rMS-RPBEl predicts that a V6Au(10-10) slab (No. 148) (16.1 Å thick) has an electron work function of 4.12 eV.
GGA-PBEsol predicts that a Sc2InSe(11-20) slab (No. 194) (3.6 Å thick) has an electron work function of 3.70 eV.
HSEsol gives a Ti2CuH2(100) slab (No. 139) (7.8 Å thick) an electron work function of 3.72 eV.
BEEF-vdW gives a (001) thin film of Ni2Al5 (~10 Å thick) an electron work function of 4.62 eV.
HISS predicts that a (110) film of HfZrAg2 (about 7 Å thick, with Lu for the outermost Zr) has an electron work function of 4.15 eV.
r2SCAN+D3(BJ) predicts that a ScTi4In5(110) slab (No. 123) (8.5 Å thick) has an electron work function of 4.00 eV.
HSE predicts that a LuIrAl(10-10) slab (No. 189) (6.0 Å thick) has an electron work function of 3.53 eV.
r2SCAN+D3(BJ)-ATM+SOC gives a ThIrSi3(100) slab (No. 107) (8.5 Å thick) an electron work function of 4.07 eV.
HSE12 gives an IrCuZnGa(100) slab (No. 119) (3.8 Å thick) (remark: doubtful) an electron work function of 4.21 eV.
HSE predicts that the (001) surface of Nb6Mo5Ge (Immm) (13.5 Å film) has an electron work function of 4.80 eV.
MS0 predicts that a CaPdMnGe2(100) slab (No. 119) (6.2 Å thick) has an electron work function of 3.79 eV.
HSE gives a SrAuZn3(100) slab (No. 107) (4.3 Å thick) (remark: doubtful) an electron work function of 3.09 eV.